First-principles data

r²SCAN+rVV10 gives Ta2P3Se8 (Pbam, orthorhombic) a V/N of 23 Å³ per atom.

r2SCAN gives the Nd-Co-Ga compound Nd2Co15Ga2 (R-3m, rhombohedral) a V/N of 13 Å³ per atom.

r2SCAN gives GaAmO3 (gallium americium oxide) (P6_3/mmc, hexagonal) a V/N of 13 Å³ per atom.

r2SCAN gives the Rh-Zn-In compound RhZn2In (I-4m2, tetragonal) a V/N of 15 Å³ per atom.

r2SCAN gives the Th-Fe-In compound Th2Fe2In (Cmmm, orthorhombic) a V/N of 23 Å³ per atom.

r²SCAN+rVV10 predicts that RbNaCaCl4 (rubidium sodium calcium chloride) (Imma, orthorhombic) has a V/N of 31 Å³ per atom.

r2SCAN gives the Ca-Ag-Zn compound CaAgZn (Ima2, orthorhombic) a V/N of 22 Å³ per atom.

r²SCAN+rVV10 gives Cu5Ge2Te7 (C2, monoclinic) a V/N of 26 Å³ per atom.

r2SCAN gives CdGaAlS4 (I-4) a V/N of 23 Å³ per atom.

r2SCAN gives Sc2Au8Al (Immm) a V/N of 18 Å³ per atom.

r2SCAN predicts that VNiPt (Imm2) has a V/N of 13 Å³ per atom.

r²SCAN+rVV10 predicts that KTlSe3 (Cmc21) has a V/N of 29 Å³ per atom.